Calculated properties

Task: estimate the r²SCAN result for CoAl₂ [P1̄, no. 2] (spin-paired calculation).
Answer: density 4.82 g/cm³, cohesive energy 4.31 eV/atom and states at Fermi level 0.476 per eV per atom

Task: estimate the r²SCAN result for Mn₃Al₂B₃ [Cmcm, no. 63].
Answer: density 5.25 g/cm³, energy above competing phases 12 meV/atom, cohesive energy 4.79 eV/atom and states at Fermi level 0.28 per eV per atom

Q: What does r2SCAN+rVV10 give for Y4FeAs4O [Pmmn]?
A: The density is 5.61 g/cm³, the energy above competing phases is 131 meV/atom, the cohesive energy is 5.50 eV/atom and the states at Fermi level is 0.07 per eV per atom.

Task: estimate the r²SCAN result for MgScZrN₃ [Imm2, no. 44].
Answer: density 4.91 g/cm³, energy above competing phases 2 meV/atom and cohesive energy 6.10 eV/atom

Q: What does r²SCAN give for Ga₂Ge₇ [P3̄m1, no. 164]?
A: The density is 5.30 g/cm³, the energy above competing phases is 20 meV/atom, the cohesive energy is 3.63 eV/atom and the states at Fermi level is 0.05 per eV per atom.

Task: estimate the r²SCAN result for LiGaAl₂As₂Se₂ [Pmc2₁, no. 26].
Answer: density 3.95 g/cm³, energy above competing phases 13 meV/atom and cohesive energy 3.69 eV/atom

Q: What does r2SCAN+rVV10 give for AuSb₂O₆ [C2/m, no. 12]?
A: The density is 7.64 g/cm³ and the cohesive energy is 4.07 eV/atom.

Q: What does r2SCAN+rVV10 give for InHfSbS₅ [Pnma, no. 62]?
A: The density is 5.36 g/cm³, the energy above competing phases is 25 meV/atom and the cohesive energy is 4.44 eV/atom.